Simulation summary

ZrPd6Ga (space group Amm2), +1.5% biaxial strain in the (001) plane by HISS → near-Fermi-level density of states (DOS, window half-width ≈ 0.4 eV) 0.186 states/eV per atom
MoNbS4 (space group Pmmn) by r2SCAN+SOC → near-Fermi-level density of states (DOS, window half-width ≈ 0.4 eV) 0.479 states/eV per atom
HfZrAg (space group P4/nmm) by DFT-r2SCAN → near-Fermi-level density of states (DOS, window half-width ≈ 0.4 eV) 0.585 states/eV per atom, E − E(P4/mmm ordering) 0.620 meV/atom
zeta-FeZn13, (001) in-plane biaxial strain of +2.4%, no out-of-plane cell relaxation by DFT-r2SCAN → near-Fermi-level density of states (DOS, window half-width ≈ 0.4 eV) 0.279 states/eV per atom, average in-plane stress (tensile positive) 4.970 GPa
Ta3Au3Zn3Al2Ga (space group P-1) by DFT-r2SCAN → near-Fermi-level density of states (DOS, window half-width ≈ 0.4 eV) 0.382 states/eV per atom
Sn4Cd4SeSTe6 (space group P-1), lattice parameters set to Sn4Ge4SeSTe6 values by DFT-r2SCAN → near-Fermi-level density of states (DOS, window half-width ≈ 0.4 eV) 0.149 states/eV per atom
TaTi3V6W2 (space group R3m) by N12 → near-Fermi-level density of states (DOS, window half-width ≈ 0.4 eV) 1.558 states/eV per atom
TiRu4Al3 (space group Fmmm) by DFT-PBEsol (remark: doubtful: it relaxed to a cell whose proportions differ from the given one's by over 8%) → near-Fermi-level density of states (DOS, window half-width ≈ 0.4 eV) 0.682 states/eV per atom
La2Ni17 (space group R-3m), lattice parameters set to La2Fe17 values by HSE12s → near-Fermi-level density of states (DOS, window half-width ≈ 0.4 eV) 0.287 states/eV per atom, spin polarisation near the Fermi level -25.86 %, largest local magnetic moment (spin contribution) 1.066 μB
Cr3GaC2 (space group P63/mmc), -0.5% axial strain in the [11-20] direction by HSEsol → near-Fermi-level density of states (DOS, window half-width ≈ 0.4 eV) 0.269 states/eV per atom, spin polarisation near the Fermi level 25.31 %, largest local magnetic moment (spin contribution) 2.118 μB
VSn4S10 (space group P-3m1) by r2SCAN+D3(BJ) → near-Fermi-level density of states (DOS, window half-width ≈ 0.4 eV) 0.185 states/eV per atom, spin polarisation near the Fermi level 87.37 %, largest local magnetic moment (spin contribution) 1.417 μB
Co6LiZnGa4 (space group I4/mmm), -0.5% biaxial strain in the (100) plane by DFT-r2SCAN → near-Fermi-level density of states (DOS, window half-width ≈ 0.4 eV) 0.638 states/eV per atom, total energy per atom referenced to zero strain 0.636 meV/atom, average in-plane stress (tensile positive) -1.862 GPa
InBi4Se7 (space group P-3m1), -1% isotropic strain within the (0001) plane by HSE06+D3(BJ) (remark: doubtful: the average over energy may be far from the value at the Fermi level itself, and can even change the other way) → near-Fermi-level density of states (DOS, window half-width ≈ 0.4 eV) 0.226 states/eV per atom
Fe6SiC2F6 (space group P-31m) by r2SCAN+rVV10 → near-Fermi-level density of states (DOS, window half-width ≈ 0.4 eV) 0.451 states/eV per atom, spin polarisation near the Fermi level -38.76 %, largest local magnetic moment (spin contribution) 3.247 μB
Cd2CuHgTe4 (space group Pmm2) by DFT-r2SCAN → near-Fermi-level density of states (DOS, window half-width ≈ 0.4 eV) 0.452 states/eV per atom
Nb2V2Pt (space group Cm) by AM05 → near-Fermi-level density of states (DOS, window half-width ≈ 0.4 eV) 1.167 states/eV per atom
TaFeTe2 (space group P3m1), magnetic configuration: parallel by HSEsol → near-Fermi-level density of states (DOS, window half-width ≈ 0.4 eV) 0.297 states/eV per atom, spin polarisation near the Fermi level -88.58 %, largest local magnetic moment (spin contribution) 2.052 μB
Y3Co7Pt2 (space group R-3m) by r2SCAN+rVV10 → near-Fermi-level density of states (DOS, window half-width ≈ 0.4 eV) 0.854 states/eV per atom, spin polarisation near the Fermi level -56.04 %, largest local magnetic moment (spin contribution) 1.726 μB
La4ZnAg2Ga (space group R-3m), R-3m ordering, 100% unlike pairs by BEEF-vdW → near-Fermi-level density of states (DOS, window half-width ≈ 0.4 eV) 1.083 states/eV per atom
Ga3NSb2 (space group P3m1) by DFT-PBEsol → near-Fermi-level density of states (DOS, window half-width ≈ 0.4 eV) 0.238 states/eV per atom
Ni2Se3S (space group C2/m), C2/m ordering, 33% unlike pairs by BEEF-vdW → near-Fermi-level density of states (DOS, window half-width ≈ 0.4 eV) 0.491 states/eV per atom
Ni3PdPt4Sn4 (space group Cm) by DFT-PBEsol → near-Fermi-level density of states (DOS, window half-width ≈ 0.4 eV) 0.469 states/eV per atom
Pd3Ni3Ag2AuGa6 (space group R3) by TM → near-Fermi-level density of states (DOS, window half-width ≈ 0.4 eV) 0.480 states/eV per atom
Co5NiSe8 (space group F-43m) by MS0 → near-Fermi-level density of states (DOS, window half-width ≈ 0.4 eV) 0.601 states/eV per atom